{"formula": "ScOCl", "case": "I_Cl in a sheet, site fraction 1/8", "xc": "PBEsol", "remark": "doubtful", "IP [eV]": 7.10}
{"formula": "NaAuSe2(010) surface", "sg": "P2_1/c, #14", "case": "film 16.7 angstroms in thickness", "xc": "r2SCAN", "IP [eV]": 5.03}
{"formula": "Hf3Ti2S5Se5", "sg": "Cm", "case": "sheet, 1 layer", "xc": "HSE12", "IP [eV]": 6.25}
{"formula": "CsRbTe3(110) surface", "sg": "Cmc2_1, #36", "case": "film 6.8 angstroms in thickness", "xc": "AM05", "IP [eV]": 3.61}
{"formula": "ordered Mg0.5Hg0.5I(11-20) surface", "sg": "R-3m, #166", "case": "film 10.2 angstroms in thickness", "xc": "HSE06", "IP [eV]": 6.08}
{"formula": "KZnP(11-20) surface", "sg": "P6_3/mmc, #194", "case": "film 10.1 angstroms in thickness", "xc": "r2SCAN", "IP [eV]": 4.04}
{"formula": "K2TlBr3(100) surface", "sg": "Immm, #71", "case": "film 9.3 angstroms in thickness", "xc": "BLYP", "IP [eV]": 5.01}
{"formula": "RbAlSbH(11-20) surface", "sg": "R3m, #160", "case": "film 8.7 angstroms in thickness", "xc": "sX-LDA", "IP [eV]": 3.99}